Q: What does SevenNet-l3i5 (machine-learned potential) give for the (101) surface plane of U2N2Te (space group I4/mmm, #139) (3.7 Å film)?
A: The specific surface energy is 0.9 J/m^2.

Q: What does rSCAN give for La substituting for Ba in Ba2CaS3 (space group P-3m1, #164) (25% La)?
A: The calculated largest energy gap near the Fermi level is 1.917 eV and the calculated energy gap between occupied and unoccupied states is 0.000 eV.

Q: What does PET-MAD-S 1.6 (machine-learned potential) give for a neutral Ge antisite on the Si site (next to 3 Ge and 1 Sn) in ordered Si0.5Ge0.25Sn0.25 (space group P1, #1) (32-atom cell, from the pure elements)?
A: The E_form is -0.1 eV.

Q: What does rev-vdW-DF2 give for the (001) surface plane of SrPb2F6 (space group Immm, #71) (18.6 Å film)?
A: The EA is 2.2 eV.

Task: estimate the PET-OMAD-S (machine-learned potential) result for the (100) surface plane of Pb3Sn2Se2Te3 (space group C2/m, #12) (12.8 Å film).
Answer: specific surface energy 0.4 J/m^2

Q: What does r2SCAN meta-GGA give for the (110) surface plane of Pt3Sb2 (space group Ibam, #72) (16.7 Å film)?
A: The specific surface energy is 1.4 J/m^2.

Q: What does WC give for the (101) surface plane of MoFe4 (space group I4/mmm, #139) (8.4 Å film)?
A: The density of electronic states g(E) within roughly 0.2 eV on either side of the Fermi level is 1.012 states/eV per atom, the spin polarisation of the electronic states near the Fermi level is -23.58 % and the largest local spin magnetic moment μ_spin is 3.063 μB.

Task: estimate the r2SCAN meta-GGA result for the (11-20) surface plane of Nb4InC2Se (space group P-6m2, #187) (8.1 Å film).
Answer: vacuum work function 3.9 eV